Simulation summary

Compound  Space group  Case  Theory  Remark  Energy of substitution [eV]
ScAgZn$_2$  F$\bar{4}$3m  point defect Mg$_{Ag}$, on 1 of 8 sublattice sites  MACE-MPA-0 (machine-learned potential)  -  0.42
YRh4Ga6  P-6m2  Au substituting for Rh (10-fold site), 1 in 12  DFT-PBEsol  -  0.52
cinnabar HgTe  -  point defect Al$_{Hg}$, on 1 of 12 sublattice sites  DFT (LDA)  -  -0.36
CaCu$_2$O$_3$  Pmmn  point defect Sc$_{Ca}$, on 1 of 8 sublattice sites  DFT-PBEsol  doubtful  -1.74
FeGe2  I4/mcm  Na substituting for Ge, 1 in 16  r²SCAN+rVV10  doubtful: it includes the strain energy of another functional's geometry  0.61
LaAgZn$_2$  Fm$\bar{3}$m  point defect Al$_{Zn}$, on 1 of 16 sublattice sites  DFT-PBEsol  -  -0.02
Cd$_3$ZnS$_3$Se  Amm2  point defect In$_{Cd}$ (next to 2 S and 2 Se), on 1 of 12 sublattice sites  DFT-PBEsol  -  0.73
KRuO4  I41/a  Rb substituting for K, 1 in 4  DFT-PBEsol  -  0.04
Ta$_2$WMoS$_8$  P3m1  point defect Y$_{Ta}$ (site 1 of 2), on 1 of 6 sublattice sites  DFT-r2SCAN  doubtful: it includes the strain energy of another functional's geometry  0.42
ScCuSnSe$_2$Te  Cmcm  point defect Tl$_{Sn}$, on 1 of 6 sublattice sites  DFT-PBEsol  -  -0.16
CrPd$_9$Ag$_2$  P4/mmm  point defect Ti$_{Cr}$, on 1 of 4 sublattice sites  DFT-r2SCAN  not the ground state; doubtful: it includes the strain energy of another functional's geometry  -0.41
SO$_3$  P2$_1$/c  point defect Pd$_{S}$, on 1 of 8 sublattice sites  r²SCAN+rVV10  doubtful: two programs disagree under rev-vdW-DF2  6.40